Simulation summary

HISS run on H interstitial near the SiO2/GaN(1-100) interface, 1.3 Å from interface 2 on the GaN side, binds 1 N when charged +1 and 3 Ga when charged -1 (remark: one site in one model; its depth differs with its charge; the same calculation in HSE06 missed its lab check) finished: +1/-1 CTL relative to the GaN VBM = 3.51 eV